DFT results

- CoNi2Pt in P4/mmm: HSE (remark: doubtful: it relaxed to a cell whose proportions differ from the given one's by over 8%) minimum optical phonon frequency ω_min at the Γ point (imaginary modes negative) 138.6 cm-1
- Bi4Se3O4 in Amm2: GGA-PBEsol minimum optical phonon frequency ω_min at the Γ point (imaginary modes negative) 39.91 cm-1
- Al3V2 in C2/m, +2% uniaxial strain along [001]: HSE minimum optical phonon frequency ω_min at the Γ point (imaginary modes negative) 186.8 cm-1
- NaLiZrSe3 in C2/m, -0.8% biaxial strain in the (001) plane: r²SCAN minimum optical phonon frequency ω_min at the Γ point (imaginary modes negative) 65.89 cm-1
- BeAg2TiS4 in I-42m: PET-OMAD-S (machine-learned potential) minimum optical phonon frequency ω_min at the Γ point (imaginary modes negative) 52.73 cm-1
- CdCu2HfS2Se2 in Fmm2: r²SCAN minimum optical phonon frequency ω_min at the Γ point (imaginary modes negative) 49.70 cm-1
- ordered K0.2Na0.8Cl in R-3m: HSE minimum optical phonon frequency ω_min at the Γ point (imaginary modes negative) 51.63 cm-1
- GaPdSc in P-6m2: r²SCAN minimum optical phonon frequency ω_min at the Γ point (imaginary modes negative) 105.8 cm-1